[DFT-r2SCAN] Ru3Si(102) slab (#123): H2O adsorption energy (r2SCAN) = -0.52 eV, NH3 adsorption energy (r2SCAN) = -1.11 eV, adsorption energy of H2O relative to that of NH3 at the r²SCAN level = 0.587 eV
[r2SCAN+U] YZn2FeTi2(PO4)6 (R3): average volume per atom = 12.5 Å³/atom
[r2SCAN+rVV10] ordered In0.5Al0.5N(010) slab (#33): specific surface energy = 2.16 J m⁻²
[r2SCAN+U+rVV10] ZnMnTeO6 (#149): bulk elastic modulus = 158 GPa
[DFT-PBEsol] ThCr2Si2-type SrCo2Si2: bulk elastic modulus = 90 GPa
[r2SCAN+rVV10] KBa2Pd (#164): average volume per atom = 52.0 Å³/atom
[HSE06, as a correction to r2SCAN+rVV10] Cu2ZnSnTe2Se2 (C2), (100) surface: HSE06 depth of the valence band maximum below the vacuum level = 5.05 eV, E_vac − E_CBM (HSE06, most stable face) = 4.26 eV
[the study of adsorption in HSE06 (starting from r2SCAN's structures)] Sr3Ga2As4(10-1) slab (#15): CO adsorption energy (HSE06) = -0.31 eV
[DFT-r2SCAN] AgCuCdSiS4 (I-4): calculated density = 4.44 g/cc, energy relative to the most stable decomposition products = 11 meV per atom, crystal binding energy relative to isolated atoms = 3.64 eV/atom
[DFT-r2SCAN] Ti4VGa3 (#139): average volume per atom = 15.3 Å³/atom
[DFT-r2SCAN] La3U2O10(010) slab (#12), on: cation: energy change upon OH adsorption on a metal or metalloid ion = -1.41 eV
[DFT-r2SCAN] ThSiTe (I4/mmm): average volume per atom = 26.9 Å³/atom
[DFT-HSE06] KIn4Cl5 (#71): heat of formation = -1.08 eV/atom
[DFT-r2SCAN] Th8MgC5 (C2/m): bulk elastic modulus = 73 GPa
[r2SCAN, for its lowest face] delafossite PdCrO2: γ_s = 1.31 J m⁻², work function = 4.70 eV
[r2SCAN+rVV10] α-copper metavanadate (#2): calculated density = 4.52 g/cc, energy relative to the most stable decomposition products = -20 meV per atom, crystal binding energy relative to isolated atoms = 5.62 eV/atom